First-principles data

hexagonal La2O3, V_{O}-Ge_{La} associate, charge +3, on the O site with 6 La at 2.73 Å and the O site with 4 La at 2.37 to 2.45 Å
functional: r²SCAN
q_Bader(O) for one atom 4.7 Å from the defect center: -1.38 e
q_Bader(La) for one atom 4.8 Å from the defect center: 2.09 e
q_Bader(O) for one atom 5.0 Å from the defect center: -1.37 e
q_Bader(O) for one atom 5.2 Å from the defect center: -1.37 e
q_Bader(La) for one atom 5.4 Å from the defect center: 2.12 e

slab of GaN with SiO2-covered polar faces, Si atom (bonded to 2 O at 1.64 to 1.67 Å, 1 N at 1.79 Å and 1 Ga at 2.48 Å; 1.4 Å from the defect's centre; 1.1 Å into the amorphous SiO2 from the interface at the N face (000-1) of GaN) at an O vacancy (charge 0; 1.7 Å into the amorphous SiO2 from the interface at the N face (000-1) of GaN) in a stack
functional: HSE06 ΔSCF
remark: atoms' shifts narrowly missed their lab check; one small model of the interface; the frozen core made Si's shifts 12% too large in test molecules
defect-induced shift in the Si 2p binding energy of the same atom: -0.24 eV